originally bare (10-10) face of wurtzite-type ZnO after uptake of 8.9 HBr molecules per square nanometer, lateral cell area of 1.34 nm² by r2SCAN+rVV10 (remark: a rebuilt layer, which a real surface needn't reach; from a provisional projection) → mean ICOHP of the intact back bonds to Zn before the modification (surface O bonded to 1 H of the added atoms) -2.32 eV, mean ICOHP of the intact back bonds to Zn after the modification (surface O bonded to 1 H of the added atoms) -1.88 eV
gaseous Mo(C4H6)(CO)⁺, doublet, cation of: (butadiene)(carbonyl)molybdenum by B2GP-PLYP-D3(BJ)//ωB97X-D3(BJ) (remark: a ground state's spin is unsure) → electronic energy of the quartet relative to the doublet 0.25 eV
adsorbate-free Cu(111) surface, ordered monolayer of the carboxylic acid C9H18O2 (R-COOH → RCOO* + ½ H2, R = octyl), areal density 4.55 nm⁻², 1-molecule supercell by rev-vdW-DF2 (remark: this kind of calculation missed its lab check; such tilts were far too large) → tilt of the tails from the surface normal 36 degrees
reactant complex of the gas-phase oxidative addition Ru(C2H5)Cp(CO) + SiH2Cl2 → Ru(SiH2Cl)(C2H5)CpCl(CO), multiplicity = 1 by PBE0-D3(BJ)//ωB97X-D3(BJ) (remark: not checked against measurements) → enthalpy at 298 K relative to the separated reactants -120.7 kJ/mol
t-HfO2 (100) slab in vacuum (P42/nmc, 8 cation layers), hkl in the 3.6 × 3.6 × 5.2 Å cell setting, NH-for-O substitution at 3 per 37 Å² on each face by r2SCAN+rVV10 (remark: not checked against measurements; it may have no barrier to the lower form; only metastable) → mean cation Bader charge in cation layer 1 (counted from the surface, mean of both faces) 2.52 e, mean cation Bader charge in cation layer 2 (counted from the surface, mean of both faces) 2.60 e, mean cation Bader charge in cation layer 3 (counted from the surface, mean of both faces) 2.65 e, mean cation Bader charge in cation layer 4 (counted from the surface, mean of both faces) 2.67 e
fluorosilicate glass (SiOF) with 7% F (modelled as Si36F8O68), reaction Si-F + H2 → Si-H + HF of one molecule with one Si-F bond, at one 1.58 Å bond picked as typical, with the attacked Si bonded to F at 1.58, O at 1.60, O at 1.61 and O at 1.61 Å, and the leaving F to 1 Si, at the transition state by r2SCAN+rVV10 (remark: the glass is a bond-switching model) → Bader charge of the attacked Si 3.21 e, Bader charge of the leaving F -0.77 e, Bader charge of the molecule's attacking H -0.53 e, Bader charge of the transferred H 0.52 e
phosphosilicate glass with one P to eight Si (modelled as Si32P4O74), reaction Si-O + H2 → Si-H + H-O of one molecule with one Si-O bond, at one 1.63 Å bond picked for a low transition state, with the attacked Si bonded to 4 O, and the leaving O to 2 Si at an angle of 132° to the bond, at the transition state by r2SCAN+rVV10 (remark: the glass is a bond-switching model) → imaginary wavenumber with the rest of the glass held still 1033 cm-1, distance from the attacked Si to the leaving O 1.94 Å, distance from the attacked Si to the molecule's attacking H 1.63 Å, distance from the molecule's attacking H to the transferred H 0.98 Å, distance from the leaving O to the transferred H 1.26 Å
IrMg3 in No. 185, r²SCAN geometry by PBEsol + Boltzmann transport with a constant mean free path (remark: the same calculation in r2SCAN missed its lab check; the mean Hall coefficient's sign depends on the scattering that is assumed) → apparent carrier density from the size of the mean Hall coefficient at 295 K 31.8 ×10²² cm⁻³, Hall mobility at 295 K per nm of mean free path 0.118 cm²/(V s)
OH-terminated amorphous SiO2 (4.1 OH nm⁻²), reaction [CH3O3S]* + HfCp(NMe2)3 → NMe2* + [CH3O3S]Hf(C5H5)(NMe2)2 (HfCp(NMe2)3 = (cyclopentadienyl)tris(dimethylamido)hafnium) at a full inhibitor layer of methanesulfonic acid (bound by MeSO3H + OH* → CH3SO3* + H2O; 3.4 per nm²), 1.45 nm² surface unit cell, gas-phase pressure of 10 Pa by transition-state theory on optB88-vdW//r2SCAN+rVV10 (remark: not checked against measurements; one patch of a glass that a learned potential made; the slab has a lower form; with estimated vibrations) → log10 of the rate constant of desorption of the gaseous product in s⁻¹ (250 °C) 11.1
gaseous SnCl3(NiPr2), name: trichloro(diisopropylamido)tin by PBE0-D3(BJ)//ωB97X-D3(BJ) (remark: not checked against measurements; the ion is at best metastable) → adiabatic ionization energy 7.78 eV
amorphous HfO2 and amorphous SiO2 between TiN(001) electrodes with 1.7 more O per nm², O atom (bonded to 3 Hf at 2.02 to 2.12 Å; 4.2 Å into the amorphous HfO2 from the electrode's outer plane) in a stack by r²SCAN (remark: one small model of the interface) → Bader charge of O (ground state) -1.32 e, gain of electrons on the atom with a core hole (in the bands within about 1 eV of the Fermi level) 0.01
zirconium silicate (ZrSiO4) in No. 141, N on the O site, charge 0, spin 1/2, about Cs symmetry, nucleus: O with 1 Si at 1.63 Å and 2 Zr at 2.13 to 2.29 Å, 2.86 Å from the atom with the most spin, mean of 2 alike by DD-PBE0 on HSE06 geometries → isotropic ¹⁷O hyperfine coupling a -2.40 MHz, axial ¹⁷O hyperfine coupling b (A∥ = a + 2b) -1.67 MHz, quadrupole coupling eQVzz/h of ¹⁷O -2.83 MHz, net spin on the atom (in its Voronoi cell) 0.008 electrons
otherwise clean Si(001)-2×1, reaction SiH2Cl* → SiHCl* + H* (decomposition of an adsorbed fragment; the group's H moves to a surface Si atom that is three or more bonds from its site, and its Si atom bonds to a surface Si atom that is two bonds from its site) at the two atoms of one dimer (Si-SiH2Cl and Si-Cl), 2.36 nm² cell by rev-vdW-DF2//r2SCAN+rVV10 (remark: not checked against measurements; a bare dimer is flat rather than buckled in some state) → reaction energy -0.32 eV, reaction energy (to the product, at the best site found) -0.76 eV
F_O defect in amorphous InGaZnO4 with a low mass density of 5.53 g cm⁻³, fluoride-type F with nearest neighbors Zn and In at 2.01 and 2.17 Å, defect in the +1 state by r²SCAN (remark: a learned potential made the glass) → highest harmonic wavenumber of the defect's atoms, with the host held 355 cm-1, Bader charge of that F -0.79 e
bare Rh(111), C atom (in C4H10AlO; bonded to H, O and 2 C) of reacted AlMe2(OiPr) (split into C4H10AlO (on Rh) and CH3 (on Rh)), coverage 1.01 per nm² by PBEsol ΔSCF on r2SCAN+rVV10 geometries (remark: its lab check passed, but had no case like this; other products may be lower) → core-level C 1s binding energy (from the Fermi level, calibrated to one measured line) 286.14 eV
Si–Si bond cleavage by water in the Si cluster model Si(SiH3)(OH)2-SiH3 in the aqueous phase, direct mechanism in pure water, no adduct, 3 extra explicit H2O by LC-ωPBE-D3(BJ)/SMD//B3LYP-D4 (remark: this method missed its lab check) → Gibbs energy barrier at 25 °C (largest rise from the reactants or any minimum reached first) 101.0 kJ/mol, log10 of the Eyring rate per bond in s⁻¹ (25 °C, in pure water) -4.9
OH-terminated amorphous Al2O3 (7.2 OH nm⁻²), reaction O-H* + Mo(MeCp)(CO)2(NO) → O-Mo(CO)2(NO)* + MeCpH (Mo(MeCp)(CO)2(NO) = dicarbonyl(methylcyclopentadienyl)(nitrosyl)molybdenum), lateral cell area: 1.11 nm² by r2SCAN+rVV10 (remark: not checked against measurements; one patch of a glass that a learned potential made; the slab has a lower form) → reaction energy (from the separated reactants to the adsorbed products) -0.07 eV, reaction energy (from the separated reactants to the separated products) 0.77 eV, reaction energy (from the separated reactants to the separated products, with the surface annealed) 0.52 eV, desorption energy of the gaseous product 0.84 eV
Ru(0001) (clean surface), reaction SiH2(NEt2)2 → C8H21N2Si* + H* (by C-H scission; SiH2(NEt2)2 = bis(diethylamino)silane) at a full inhibitor layer of (dimethylamino)trimethylsilane (bound by SiMe3(NMe2) → SiC5H14N* + ½ H2; 1.9 per nm²), 1.57 nm² surface unit cell, gas-phase pressure of 10 Pa by transition-state theory on r2SCAN+rVV10 (remark: not checked against measurements; an unconfirmed saddle; the inhibitors move aside, over an unknown barrier; with estimated vibrations) → Arrhenius activation energy of the reaction from the adsorbed state (250 °C) 0.60 eV, log10 of the prefactor of the reaction from the adsorbed state in s⁻¹ (250 °C) 11.4, log10 of the rate constant of the reaction from the adsorbed state in s⁻¹ (250 °C) 5.7, log10 of the reverse rate constant in s⁻¹ (250 °C) 6.3, log10 of the reaction probability per collision (250 °C) -9.1
O vacancy near the amorphous HfO2/amorphous InGaZn4O7 interface, interface 1, depth 0.6 Å into a-InGaZn4O7, CN(Ga) = 1, CN(Hf) = 1, CN(Zn) = 1 by HSE06 (remark: one site in one model; one charge is only metastable; the glass itself may hold the carrier; not converged with the cell's size; this method missed its lab check) → transition level above valence band of amorphous InGaZn4O7 (+1/0) 2.52 eV, transition level below conduction band of amorphous InGaZn4O7 (+1/0) -0.05 eV, transition level above valence band of amorphous HfO2 (+1/0) 2.23 eV, transition level below conduction band of amorphous HfO2 (+1/0) 3.33 eV
interstitial O in amorphous In-Zn oxide (In:Zn = 1:2), at a site where it rests at charge 0 as a peroxide ion, with O bonded to Zn at 1.97 Å, Zn at 2.08 Å, and O bonded to In at 2.13 Å, In at 2.23 Å, Zn at 2.42 Å by r²SCAN (remark: a learned potential made the glass; not checked against measurements, and a related check on crystals missed; a single hole may be bound too weakly; one site in one model) → effective correlation energy U -0.01 eV
Ir monomer on the bare TiN(111) surface with Ti termination by rev-vdW-DF2 (remark: the same calculation in r2SCAN+rVV10 missed its lab check on barriers; the program warned about an electronic state) → hopping diffusion barrier in the easiest direction 0.311 eV
In-Ga-Zn oxide (amorphous, 1:3:2 metal atomic ratio), O atom (of a hydroxyl; neighbours Ga at 2.05 Å (which has 5 O), In at 2.28 Å (5 O), In at 2.34 Å (6 O); H at 0.991 Å; 0.99 Å from the defect) at interstitial H (charge +1; as a hydroxyl; nearest metals Ga at 2.4 Å, Zn at 2.6 Å, In at 2.6 Å, Ga at 2.7 Å and Zn at 2.9 Å) by r2SCAN ΔSCF (remark: a learned potential made the glass; without the cell's charged background, about 0.2 eV higher per unit of positive charge) → core-level O 1s binding-energy shift (relative to its element's mean in the defect-free film) 1.34 eV
N vacancy near the heterointerface of Al0.25Ga0.75N grown pseudomorphically on GaN(0001), Al0.25Ga0.75N side of interface 1, which is the Ga-polar (0001) face of GaN, 6.0 Å in, 1 Al + 3 Ga nearest neighbours by HSE06 (remark: one site in one model; this method missed its lab check; includes rebonding) → mass-weighted displacement ΔQ between the charge states (+3/+1) 7.3 amu^½ Å
rutile GeO2 in P42/mnm, vacancy of Ge, charge 0, spin 1, about Cs symmetry by r2SCAN on HSE06 geometries (remark: such values missed their lab check; a lower, rearranged state exists; the state is in doubt; the ground state is unsure; not corrected for spin contamination) → zero-field splitting D (spin-spin part only) 52927 MHz, size of the zero-field splitting E (spin-spin part only) 175 MHz